r2SCAN ΔSCF on r2SCAN+rVV10 geometries predicts that a surface Al atom (bonded to F and 3 N; 1.7 Å below the adsorbate-free surface's top heavy atom) beside reacted AlMe2Cl (split into C2H6Al (on Al and F) and Cl (on Al)) on AlN(0001) with 75% F coverage relative to the top-layer Al sites (coverage 1.00 per nm²) (remark: its lab check passed, but had no case like this; the slab has an unscreened polarization field; other products may be lower) has a screening component of the substrate-referenced aluminum 2p3/2 binding-energy shift of 0.42 eV.

rev-vdW-DF2 predicts that MoCl$_{4}$_ads + BH$_{2}$_ads → MoCl$_{3}$_ads + BH$_{2}$Cl_ads over Mo(111) (remark: this method puts whole depositions too far uphill) has a ΔE$_{rxn}$ (species adsorbed separately) of -0.98 eV.

ωB97X-D3(BJ) gives gaseous Ru(cod)(CO)2⁻ (doublet, anion of: dicarbonyl(1,5-cyclooctadiene)ruthenium) an E$_{ZPE}$ of 5.402 eV.

r2SCAN-D4//PBE0-D3(BJ) predicts that the gas-phase reaction PbH4 → PbH2 + H2 (remark: not checked against measurements) has a heat of reaction at 298 K (ΔH, negative if exothermic) of -15.2 kJ mol⁻¹.

r2SCAN-D4//ωB97X-D3(BJ) predicts that gaseous BMe3(NCMe) (name: (acetonitrile)trimethylboron) (remark: not checked against measurements) has an IP_vert of 8.88 eV, an adiabatic ionization energy of 7.85 eV, an adiabatic electron affinity (EA_a) of 0.39 eV and a vertical detachment energy of the anion of 1.65 eV.

r2SCAN+rVV10 predicts that the reaction O-[C3H9Si]* + MoCl5 → O-MoCl4* + [C3H9Si]Cl at a full inhibitor layer of (dimethylamino)trimethylsilane (bound by SiMe3(NMe2) + H* → SiC3H9* + C2H7N; 2.5 per nm²) on a-HfO$_{2}$ slab with 6.7 surface OH per nm² (1.19 nm² cell) (remark: not checked against measurements; one patch of a glass that a learned potential made; other bonds change too) has a ΔE$_{rxn}$ (separated reactants → adsorbed products) of -1.52 eV and an overall reaction energy, separated reactants to separated products of -1.03 eV.

transition-state theory on r2SCAN+rVV10 gives one CH4 molecule in Si$_{40}$C$_{44}$H$_{60}$ model of a-SiC:H at 42 at% H (at one cell's bottleneck, in a ring of 9 Si and 9 C atoms, centred 1.53 Å from the nearest atom of the undisturbed glass, closest contact H to H 1.67 Å) (remark: not checked against measurements; the glass is a bond-switching model; uncertain by an order of magnitude or more; a real film may be far more permeable) a decimal logarithm of the permeability P (mol m⁻¹ s⁻¹ Pa⁻¹) of that simulation cell in the dilute-gas limit at 25 °C of -59.9, a decimal logarithm of the permeability P (mol m⁻¹ s⁻¹ Pa⁻¹) of that simulation cell in the dilute-gas limit at 200 °C of -43.5 and a decimal logarithm of the permeability P (mol m⁻¹ s⁻¹ Pa⁻¹) of that simulation cell in the dilute-gas limit at 400 °C of -35.1.

PBEsol + Boltzmann transport with a constant mean free path predicts that Pd$_{2}$Sb (Cmc2$_{1}$) (r2SCAN structure, axes a < c < b) (remark: not checked against measurements) has a transverse orbital magnetoresistance ratio averaged over three axes for field times mean free path of 100 T nm of 2.6 %, a transverse orbital magnetoresistance ratio averaged over three axes for field times mean free path of 1000 T nm of 86 %, an orbital Δρ/ρ (B ∥ I, three-axis average, Bℓ = 100 T nm) of 1.0 % and an orbital Δρ/ρ (B ∥ I, three-axis average, Bℓ = 1000 T nm) of 20 %.

HISS + transition-state theory with a kT/h prefactor predicts that a Si dangling bond (backed by three Si) near the interface of HfO2/SiO2 on Si(001) (0.6 Å into the Si from interface 4, the lower (001) face of Si against SiO2, total charge 0, reaction: Si• + NH3 → Si-NH2 + H) (remark: one path at one site in one model; the bonds that change differ from those named; the released atom ends up bonded, not free; not checked against measurements) has a log10(k$_{forward}$ [s⁻¹]), ZPE included, at 125 °C of -3.9 and a log10(k$_{forward}$ [s⁻¹]), ZPE included, at 400 °C of 3.2.

transition-state theory on rev-vdW-DF2//r2SCAN+rVV10 gives tris(acetylacetonato)ruthenium adsorbed on a full inhibitor layer of bis(dimethylamino)dimethylsilane (bound by SiMe2(NMe2)2 + H* → SiC4H12N* + C2H7N; 0.7 per nm²) on methylated amorphous SiO$_{2}$ as a model for SiOCH, with 2.8 Si–CH$_{3}$ nm⁻² and 1.4 OH nm⁻² (1.45 nm² cell) (remark: not checked against measurements; crowded by its periodic images; one patch of a glass that a learned potential made; the slab may have a lower form; with estimated vibrations) an Arrhenius E$_{a}$ for molecular desorption at 250 °C of 0.84 eV, a base-10 logarithm of the rate constant for desorption of the intact molecule in s⁻¹ at 150 °C of 9.3, a base-10 logarithm of the rate constant for desorption of the intact molecule in s⁻¹ at 250 °C of 11.2 and a base-10 logarithm of the rate constant for desorption of the intact molecule in s⁻¹ at 350 °C of 12.5.

GGA-PBEsol predicts that interstitial H in zinc-blende ZnSe (F-43m) (in the lowest form on its migration path) (remark: not checked against measurements) has a lowest principal elastic dipole moment at charge +1 and E$_{F}$ = E$_{v}$ (positive sign: defect expands the lattice) of 5.4 eV, a middle eigenvalue of the elastic dipole tensor, charge state +1, E$_{F}$ at the valence band maximum (positive for lattice expansion) of 5.4 eV and a largest eigenvalue of the defect force-dipole tensor at charge +1, with the Fermi level at the valence band edge (positive when the defect expands the lattice) of 7.5 eV.

PBE0-D3(BJ)//ωB97X-D3(BJ) predicts that gaseous Sc(OMe) (name: methoxoscandium) has a singlet–triplet electronic energy gap (E$_{T}$ − E$_{S}$) of 0.16 eV.

r2SCAN + harmonic transition-state theory gives Si dangling bond back-bonded to two Si and one O near the Al$_{2}$O$_{3}$/Si(001) interface (0.6 Å into the Si from interface 2, the lower (001) face of Si against Al2O3, total charge 0, reaction: Si• + H2O → Si-OH + H) (remark: one path at one site in one model; a route with other bond changes is lower; the released atom ends up bonded, not free; only H's modes are counted; no tunnelling; not checked against measurements) a k$_{H}$/k$_{D}$ for the forward reaction at 125 °C of 5.9 and a k$_{H}$/k$_{D}$ for the forward reaction at 400 °C of 2.8.

r2SCAN+rVV10 gives layered hexagonal GaN alloyed with Ca and Hf (12.5% and 12.5% of the cation sublattice, respectively), flat layers imposed (stress-free, one quasi-random Ga36Ca6Hf6N48 cell) a cell volume normalized per cation site of 24.04 Å3 and a c/a lattice parameter ratio of 1.358.

DD-RSH-CAM predicts that the point defect Ba$_{Ti}$ in rutile (TiO$_{2}$) has a nearest-neighbor Ba-O distance (charge state 0) of 2.37 Å, a Ba dopant offset from the lattice site at q = 0 of 0.61 Å, a nearest-neighbor Ba-O distance (charge state -2) of 2.34 Å and a Ba dopant offset from the lattice site at q = -2 of 0.28 Å.

harmonic transition-state theory on rev-vdW-DF2 predicts that the elementary step SiH$_{3}$* + * → SiH$_{2}$* + H* on Ru(0001) (remark: this method missed its lab check on barriers) has a log10(k$_{rev}$/s⁻¹) at 300 °C, per site at unit coverages of 11.9.

r2SCAN+rVV10 predicts that the reaction Si-CH3 + NH3 → Si-NH2 + CH4 of one molecule with one Si-CH3 bond in organosilicate glass (SiCOH) with one methyl group to each Si (modelled as Si22C22O33H66) (at one 1.85 Å bond picked as typical, with the attacked Si bonded to 3 O and 1 C, and the leaving C to 3 H and 1 Si at angles of 110°, 111° and 112° to the bond, at the transition state) (remark: the glass is a bond-switching model) has a net Bader charge of the silicon atom under attack of 3.18 e, an AIM charge on the departing carbon atom of -0.48 e, a partial charge (Bader) on the molecule's N of -1.51 e and a net Bader charge on the transferring H of 0.37 e.

r2SCAN + T-matrix and Boltzmann transport gives the point defect Au$_{Si}$ in 3C-SiC (neutral, 3 unpaired electrons) (remark: this method missed its lab check; leaves out scattering by the defect's spin or reorientation; rough, as it's largely extrapolated to long waves) a κ$_{L}$ at 300 K with 1 × 10²¹ defects/cm³ of 44.5 W/mK.

GGA-PBEsol gives polar orthorhombic (Pca21) ZrO2 with Al on 3.12% of the cation sites and Ta on 3.12% of the cation sites (stress-free, one quasi-random Zr30AlTaO64 cell) a direction-averaged clamped-strain static permittivity of 26.8, an ε$_{aa}$(0) at fixed strain, a being the long axis of 22.5, a b-axis static k value at fixed strain of 29.3 and a polar-axis (c) static dielectric constant, strain-clamped of 28.6.

RPBE//rev-vdW-DF2 predicts that SiCl$_{2}$I$_{2}$_ad → SiClI$_{2}$_ad + Cl_ad on IrSi (011) (Si-terminated, axes b < a < c) (remark: only an estimate, as no saddle converged) has a transition-state energy relative to the gas-phase reactant of 1.07 eV.

scalar-relativistic r2SCAN gives an isolated neutral B–Ar atom pair (lowest electronic state found, spin-unrestricted) a ⟨S²⟩(R = 0.7 Å) of 3.76, a ⟨S²⟩(R = 0.8 Å) of 0.75, a ⟨S²⟩(R = 0.9 Å) of 0.76, a ⟨S²⟩(R = 1 Å) of 0.76, a ⟨S²⟩(R = 1.1 Å) of 0.76 and a ⟨S²⟩(R = 1.2 Å) of 0.76.

r2SCAN + T-matrix and Boltzmann transport gives the point defect Fe$_{Si}$ in β-Si$_{3}$N$_{4}$ (charge -2, 4 unpaired electrons, no free-carrier scattering, 1e20 defects/cm³, averaged over directions) (remark: this method missed its lab check on dopants that give free carriers; the defect's scattering is probably a little low; leaves out scattering by the defect's spin or reorientation; may not be converged in the phonon mesh; this method makes the pure crystal's conductivity far too high; a defect's relative effect may be much too large) a reduction in lattice thermal conductivity at 300 K of 67 %.

GGA-PBEsol predicts that one adsorbed N atom on the bare (10-10) surface of GaN (remark: the same calculation in r2SCAN+rVV10 missed its lab check on barriers; the adatom is metastable, as it's lower once it enters or rearranges the surface) has an E$_{d}$ (hopping, easiest direction) of 2.271 eV.

HSE06 on r2SCAN geometries gives an O atom (bonded to 2 In and 2 Zn; to 3 In and 1 Zn without the defect; 2.76 Å from the defect) at an O vacancy (charge 0; the missing O was bonded to 2 In and 2 Zn; nearest metals In at 1.4 Å, Zn at 2.1 Å, In at 2.7 Å, Zn at 3.2 Å and Zn at 3.3 Å) in amorphous ternary oxide containing indium and zinc in a mole ratio of 1 to 3 (remark: such values missed their lab check; a learned potential made the glass; includes a lasting rearrangement of the glass) a C_Q (e²qQ/h) of ¹⁷O of 2.30 MHz.

r2SCAN-D4//ωB97X-D3(BJ) gives dissociative electron capture by Al(SH) to form Al + SH⁻ in the gas phase (remark: not checked against measurements) a thermodynamic threshold energy at 0 K of 1.60 eV.

r²SCAN predicts that an O atom (bonded to 1 In and 2 Ga; 2.40 Å from the defect) at interstitial H (charge -1; as a hydroxyl; nearest metals Ga at 2.5 Å, Ga at 2.5 Å, Ga at 2.8 Å, Ga at 2.9 Å and In at 3.0 Å) in glassy InGaZnO$_{4}$ (remark: such values missed their lab check; a learned potential made the glass; metals trap two of the electrons, and in HSE06 such forms are almost never as stable as charge +1; includes a lasting rearrangement of the glass) has a C_Q (e²qQ/h) of ¹⁷O of 6.07 MHz and an asymmetry η$_{Q}$ of the quadrupole coupling tensor of 0.53.

scalar-relativistic PBE0 gives an isolated neutral Sn–Sb atom pair (lowest electronic state found, relative to the separate atoms) (remark: not checked against measurements) an interatomic potential energy U(r) at r = 0.35 Å of 9390.6 eV, an interatomic potential energy U(r) at r = 0.4 Å of 6550.1 eV, an interatomic potential energy U(r) at r = 0.45 Å of 4763.3 eV, an interatomic potential energy U(r) at r = 0.5 Å of 3540.7 eV, an interatomic potential energy U(r) at r = 0.6 Å of 2009.9 eV and an interatomic potential energy U(r) at r = 0.7 Å of 1172.3 eV.

r²SCAN gives one impact of a neutral 25 eV Ar atom on clean Si$_{0.5}$Ge$_{0.5}$(100) with the p(2×2) buckled-dimer reconstruction (incident along the normal, aimed at a point 0.1 Å from the highest atom, which is Ge, on a line that passes 0.09 Å from Ge at the top and 1.84 Å from Ge 1.7 Å below the top, slab at 0 K, at the moment of the greatest force on the projectile) (remark: not checked against measurements; one trajectory, not a mean) a potential energy relative to the slab at rest and the projectile at infinity of 15.81 eV.

RPBE//rev-vdW-DF2 predicts that CH$_{3}$Cl on Ni-terminated delta-Ni$_{2}$Si(100) (axes b < a < c) (remark: the same calculation in rev-vdW-DF2 missed its lab check) has a chemisorption or physisorption energy (negative if bound) of -0.24 eV and a formation energy w.r.t. CH$_{4}$(g) + HCl(g) + H$_{2}$(g) of 0.70 eV.

HSE06 gives the O-site N dopant in amorphous InGaZnO (In/Ga/Zn = 2/1/3) (at an O site originally bonded to Zn at 1.85 Å, Zn at 2.10 Å, In at 2.15 Å, Fermi level at the conduction band minimum, against ½N2 and ½O2) (remark: a learned potential made the glass; not checked against measurements, and a related check on crystals missed; one site in one model) a defect formation energy E^f[X^q] for q = +1 of 4.86 eV and a defect formation energy E^f[X^q] for q = -1 of 3.85 eV.

B3LYP-D4/C-PCM with 12 explicit outer waters gives the uncharged aqueous species [Ta(C$_{7}$H$_{5}$O$_{2}$)(OH)$_{4}$(H$_{2}$O)] (octahedral, singlet, ligand bound by 1 carboxyl O; ligand, in any protonation state: benzoate) an average Ta–O bond distance for coordinated carboxy groups of 2.130 Å, a d$_{avg}$(Ta–OH) of 1.930 Å, a mean Ta–O(H2O) bond length of 2.266 Å, a number of solute–outer water hydrogen bonds with the solute as donor of 5 and a no. of H-bonds accepted from outer H₂O of 5.

RPBE predicts that interstitial C in NbSi2 (P6222) (remark: not checked against measurements) has a formation energy relative to the most stable C site in the extreme Nb-rich limit, where a native defect has zero formation energy of 0.61 eV, a formation energy relative to the most stable C site in the extreme Si-rich limit, where a native defect has zero formation energy of 0.42 eV and an E$_{f}$ − E$_{f}$,min for C sites at mid-range chemical potentials of 0.00 eV.